Within r2SCAN, GaMo₃N₅ in Cmcm is found to have a heat of formation of -0.46 eV per atom.

Within r²SCAN+rVV10, Ag2GeO3 in Pnma (no spin) is found to have a crystal density of 6.65 g cm⁻³ and an energy of cohesion of 4.13 eV per atom.

The (110) surface of GeS2 in I-42d was studied in r2SCAN, where its surface energy equals 0.49 J m⁻².

the Fe₈NbScZr₂ (0001) surface in P3m1 was studied in r²SCAN+rVV10, where its surface energy equals 2.57 J m⁻².

Within r²SCAN+DMFT at 600 K with a fixed double counting, C₃Hf₂Mn₄Zn₃ in C2/c (double counting: fixed, bands: r2scan, kelvin: 600) is found to have a smaller of the magnetic-ion shares of the valence and conduction band edge states in DMFT, taken as 0 when no gap exists or a wide band sets it of 0.00 %.

Within r2SCAN, YCoHfN3 in Pmmn (remark: the magnetic order is undecided) is found to have a magnetic moment of 0.18 Bohr magnetons per atom.

NbGa3B2 in Amm2 was studied in r2SCAN, where its average volume per atom equals 14.4 A^3/atom.

The (001) surface of Co2TiIn in P4/mmm was studied in r2SCAN, where its vacuum work function equals 4.07 eV.

Ru₇Si₈ in P1 was studied in r2SCAN, where its magnetic moment equals 0.00 Bohr magnetons per atom.

Within r²SCAN+U, La₂MgNiO₅ in P2₁/m is found to have a calculated band-gap energy of 3.28 eV.

Ba₂CrFeO₅ in P6̄m2 was studied in r²SCAN+U, where its heat of formation equals -2.53 eV per atom.

Th₂Se₃ (thorium sesquiselenide) in Pmc2₁ was studied in r2SCAN, where its heat of formation equals -1.85 eV per atom. In the lab, Th2Se3 (Pnma) shows a formation enthalpy of -936 kJ/mol (298 K, static bomb calorimetry).